compound, space group, system, theory, remark, result
Ti2TlC, P63/mmc, r2SCAN structure, r²SCAN+SOC + Boltzmann transport with a constant mean free path, the same calculation in r2SCAN missed its lab check; so anisotropic that a polycrystal's value can lie far from the mean, apparent carrier conc. n_Hall at 295 K (from magnitude of avg. R_H) 1.77 ×10²² cm⁻³; Hall mobility per nm of mean free path at 295 K 1.69 cm2/V·s
"amorphous multicomponent oxide with In, Ga and Zn cations in a mole ratio of 3:1:2", -, "O atom (bonded to 2 In and 1 Ga; 2.76 Å from the defect) at interstitial H (charge -1; as a hydroxyl; nearest metals Ga at 2.5 Å, In at 2.8 Å, Zn at 2.8 Å, Zn at 3.2 Å and Ga at 3.3 Å)", DFT (r2SCAN), "such values missed their lab check; a learned potential made the glass; it may ionize in a larger cell; metals trap two of the electrons, and in HSE06 such forms are almost never as stable as charge +1", ¹⁷O NMR quadrupolar coupling parameter C_Q -5.26 MHz; asymmetry η_Q of the quadrupole coupling tensor 0.86
the reaction Ru(CH3)(CO)* → Ru(CO)* + CH3* on Ru(0001), -, -, harmonic transition-state theory on r²SCAN+rVV10//rev-vdW-DF2, the same calculation in rev-vdW-DF2 missed its lab check on barriers, "log10 of the forward rate constant in s⁻¹ at 200 °C 7.2; log10 of the forward rate constant in s⁻¹ at 300 °C 8.1; log10 of the forward rate constant in s⁻¹ at 400 °C 8.7; log₁₀(k_−1/s⁻¹), reverse step, per site with θ = 1 for each reacting adsorbate, T = 300 °C 8.4"
rock-salt MgO with 1 Be for Mg in 16 formula units, -, "(001) film clamped to the lattice of VN, space group Cm", DFT (LDA), not checked against measurements, strain energy relative to the unstrained cell 24.1 meV per formula unit; average in-plane stress (tensile positive) -9.3 GPa; in-plane biaxial strain (tensile positive) -2.45 %
gas-phase reaction CH3CCN(CH3)CH3 → CH3CCNCH3 + CH3, -, -, RPBE//PBE0-D3(BJ), -, ΔH_rxn at 298 K 214.3 kJ mol⁻¹
elementary step Ta(CH₃O)₂(ads) + H(ads) → Ta(CH₃O)(ads) + CH₃OH(ads) on the Si-terminated (101̄2) surface of TaSi₂, -, -, rev-vdW-DF2, this method puts whole depositions too far uphill, ΔE_rxn (species adsorbed separately) 0.99 eV
pristine Cu(111), -, "Si atom (in CH3Cl2Si; bonded to C and 2 Cl, and to Cu of the surface) of reacted SiMeCl3 (split into CH3Cl2Si (on Cu) and Cl (on Cu)), 1.14 nm⁻² coverage", r²SCAN on r²SCAN+rVV10 geometries, other products may be lower, "atoms-in-molecules (AIM) charge on Si in the ground state 2.03 e; Bader atomic charge q(Si) in the core-hole final state, hole charge counted 1.26 e; gain in QTAIM electron population of the adsorbate due to the core hole (exaggerates the charge transfer) 0.96"
Si–Si bond oxidation in Si(OH)₃-SiH₃ (Si cluster model) by aqueous HO₂⁻, -, "explicit solvation by 2 extra waters, 1 molar etchant, oxidation in more than one elementary step", PBE0-D3(BJ)/SMD//B3LYP-D4, this method missed its lab check, "free energy of the pre-reaction complex with respect to the isolated reactants at 25 °C -12.4 kJ mol⁻¹; ΔG_TS1 relative to the sum of the isolated reactants (Si–O bond making, T = 25 °C) 18.6 kJ mol⁻¹; G(adduct intermediate) − G(separated reactants) at 25 °C 8.5 kJ mol⁻¹; G_rel of TS2 (Si–O formation + Si–Si scission + O–O scission + H transfer, 25 °C, zero at isolated reactants) 16.0 kJ mol⁻¹; ΔG of the product complex vs. separated reactants (25 °C) -532.1 kJ mol⁻¹"
OH-terminated amorphous InGaZnO₄ (6.9 OH nm⁻²), -, "surface O atom (bonded to Ga, and to Si of the adsorbate; 0.4 Å above the adsorbate-free surface's top heavy atom) beside the adsorbed product of the step O-H* + Si2Cl6 → O-Si(SiCl3)Cl2* + HCl (SiCl3 = trichlorosilyl), 0.86 nm⁻² coverage", r²SCAN ΔSCF on r²SCAN+rVV10 geometries, "its lab check passed, but had no case like this; one small patch, and a learned potential made the glass; the surface is metastable, as it has a lower form; the product may have lower forms", O 1s XPS peak position on a binding-energy scale zeroed at the adsorbate-free surface's vacuum level and calibrated with one measured line 536.46 eV; O 1s core-level shift with respect to the substrate line 1.91 eV; initial-state O 1s chemical shift referenced to the substrate signal 0.87 eV; core-hole screening contribution to the O 1s BE shift relative to the substrate signal 1.04 eV
bare (001) surface of C54-TiSi₂, -, "surface Ti atom (bonded to H and 8 Si, and to Si of the adsorbate; level with the adsorbate-free surface's top heavy atom) beside reacted SiH2I2 (split into SiH2 (on Si and Ti) and 2 × I (on Ti)), 0.64 nm⁻² coverage", PBEsol ΔSCF on r²SCAN+rVV10 geometries, "its lab check passed, but had no case like this; the thin slab distorts; the surface is metastable, as it has a lower form; its calibration, in a metal, may not carry over; other products may be lower", Fermi-referenced Ti 2p3/2 XPS binding energy calibrated to a single measured peak 453.82 eV
BaTiO₃ (perovskite), -, "R3m film in (111) orientation, strained -2% along both in-plane directions", r²SCAN+rVV10, not checked against measurements, strain energy relative to the unstrained cell 50.6 meV per formula unit; average in-plane stress (tensile positive) -7.1 GPa
"amorphous multicomponent oxide with In, Ga and Zn cations in a mole ratio of 1:1:4", -, "O atom (bonded to 2 Ga and 1 Zn; 3.07 Å from the defect) at interstitial H (charge -1; as a hydroxyl; nearest metals Zn at 2.2 Å, Zn at 2.4 Å, Zn at 2.4 Å, Ga at 2.6 Å and In at 2.9 Å)", DFT (r2SCAN), "such values missed their lab check; a learned potential made the glass; it may ionize in a larger cell; metals trap two of the electrons, and in HSE06 such forms are almost never as stable as charge +1", ¹⁷O NMR quadrupolar coupling parameter C_Q 4.71 MHz; asymmetry η_Q of the quadrupole coupling tensor 0.45
individual Mn atom on a free-standing 1H-WS₂ monolayer in which O occupies one S site of the upper S plane, -, "where the adatom comes to rest from above, 2D periodic sheet model with 81 atoms", r²SCAN+rVV10, -, E_HOMO vs. vacuum level on the side with the atom -4.07 eV; lowest unoccupied molecular orbital (LUMO) energy with respect to the vacuum on the atom's side of the sheet -3.93 eV
gaseous GeMe3(acac), -, name: (acetylacetonato)trimethylgermane, PBE0-D3(BJ)//ωB97X-D3(BJ), not checked against measurements, IE_v 8.32 eV; adiabatic ionization potential (cation consists of loosely bound fragments) 7.36 eV
gas-phase dissociation InCl3(NHMe2) → InCl2(NHMe2) + Cl, -, -, ωB97M-V//ωB97X-D3(BJ), not checked against measurements, bond dissociation energy (BDE) at 0 K 4.09 eV
gaseous Pt(C2H4)(CO)2⁺, -, "doublet, cation of: dicarbonyl(ethylene)platinum", ωB97X-D3(BJ), -, charge on the Pt atom from Hirshfeld population analysis (HPA) 0.42 e; Hirshfeld partial charge on the coordinated ethylene 0.24 e; Hirshfeld charge per carbonyl ligand 0.17 e; Hirshfeld spin density on Pt 0.65; Hirshfeld spin population on the ethylene ligand 0.16; Hirshfeld-integrated spin density on each CO fragment 0.10
amorphous In-Zn oxide (In:Zn = 1:2), -, "Zn atom (bonded to 4 O; 3.35 Å from the defect) at an O vacancy (charge +2; the missing O was bonded to 2 In and 2 Zn; nearest metals In at 2.2 Å, Zn at 2.3 Å, Zn at 2.4 Å, In at 2.6 Å and Zn at 3.4 Å)", LAK on r²SCAN geometries, such values missed their lab check; a learned potential made the glass; includes a lasting rearrangement of the glass, ⁶⁷Zn quadrupole coupling constant (C_Q) 24.1 MHz
beta-N₄Si₃, -, "zirconium at the silicon position (Zr_Si), N↑ − N↓ equivalent to 1 μB at q = -1 and 0 μB at q = -2", DD-r²SCAN, such values missed their lab check, "E_rel (q = -1, from the q = -2 geometry) 1.60 eV; Huang–Rhys factor in charge state -1, starting from the geometry of charge state -2 32; ħω_eff, charge state q = -1, along the -1/-2 configuration coordinate 46 meV; E_rel (q = -2, from the q = -1 geometry) 1.18 eV; Huang–Rhys factor in charge state -2, starting from the geometry of charge state -1 22; ħω_eff, charge state q = -2, along the -1/-2 configuration coordinate 48 meV"
CH₃C(CH₂)OH adsorbed on RhAl(110) exposing both Al and Rh atoms, -, -, optB88-vdW//rev-vdW-DF2, the same calculation in rev-vdW-DF2 missed its lab check, "binding energy to the surface (negative if bound) -1.06 eV; formation energy referenced to gas-phase CH₄, H₂O and H₂ 2.25 eV"
amorphous HfO₂ (6.7 F nm⁻²), -, "reaction Hf(HCOO)2* + 2 F* → Hf vacancy + HfF2(HCOO)2(g) at a top Hf atom (originally bonded to 5 F and 1 O), in-plane supercell area: 1.19 nm2", HSE06-D3(BJ)//r²SCAN+rVV10, "not checked against measurements; one patch of a glass that a learned potential made; the surface is metastable, as it has a lower form", energy change on desorption of the etch product 5.15 eV
p(2×2) asymmetric-dimer reconstruction of clean Si(100), -, "O atom (in C2F3O2; bonded to C, and to Si of the surface; one of 2 alike) of reacted CF3COOH (split into C2F3O2 (on Si) and H (on Si)), 0.85 nm⁻² coverage", PBEsol ΔSCF on r²SCAN+rVV10 geometries, other products may be lower, O 1s XPS peak position on a binding-energy scale zeroed at the adsorbate-free surface's vacuum level and calibrated with one measured line 536.35 eV
cluster of 2 Ta atoms on α-cristobalite SiO₂(101) with 4.9 surface F per nm², -, "putative global minimum, unreacted with the surface", r²SCAN+rVV10, this method missed its lab check; rests on an intact structure that is metastable against reacting with the surface, "energy gain per atom on clustering of isolated adatoms (positive if clustering is favourable) 2.77 eV; detachment energy of one atom to an isolated adatom 5.54 eV; formation energy per atom relative to the bulk metal 5.31 eV; cohesive energy per atom of the adsorbed cluster, including its bonding to the surface, vs. free atoms (positive = bound) 3.00 eV"
"Ce-doped t-HfO₂ (P42/nmc, 6.25% Ce on cation sites)", -, "ε_xx = ε_yy = -3% referred to the polar phase's (111) plane, this phase's own lowest-energy orientation, one SQS realization, Hf₃₀Ce₂O₆₄", r²SCAN+rVV10, "this method missed its lab check; the tetragonal cell is distorted, and is tetragonal only on average", "mean strain-clamped static permittivity, electronic plus ionic 20.0; static ε_zz at fixed strain, z along the film normal and the fourfold axis at about 55° to z 16.7; ε_min^S (static, smallest principal value) 15.9; ε_2^S (static, ε_1^S ≤ ε_2^S ≤ ε_3^S, principal values) 18.9; largest eigenvalue of the static dielectric tensor at fixed strain 25.2"
one W atom on free-standing pristine monolayer 1H-NbS2, -, where it lands, rev-vdW-DF2, -, Hirshfeld magnetic moment of W 0.00 Bohr magnetons; total spin magnetic moment 0 Bohr magnetons